At the TASK level, V_O with 2 N substituting for 2 adjacent O, near the amorphous HfO2/amorphous In3GaZn2O8 interface (at a depth of 0.1 Å in amorphous HfO2 from interface 1) (remark: one site in one model; the glass itself may hold the carrier; the defect moves or rebonds away from this site; includes a wider rearrangement of the stack; the same calculation in HSE06 missed its lab check) shows a defect level (+3/0) above E_V of a-In3GaZn2O8 of 0.84 eV.
According to TASK, an O vacancy near the interface of amorphous Al2O3 on amorphous In3GaZn2O8 (0.4 Å into the amorphous Al2O3 from interface 1) (remark: one site in one model; one charge is only metastable; the same calculation in HSE06 missed its lab check) has a defect level (+1/0) above E_V of a-In3GaZn2O8 of 2.08 eV.